Calculated properties

Calculations on a $\mathrm{N_{Te}}$ center in Ag$_2$GeTe$_2$S (Cmc2$_1$, no. 36) (growth conditions most conducive to defect formation) with r2SCAN+rVV10 with HSE06 band edges yield a formation energy with Fermi level at valence band top (charge 0) of 3.39 eV and a formation energy with Fermi level at valence band top (charge -1) of 3.44 eV.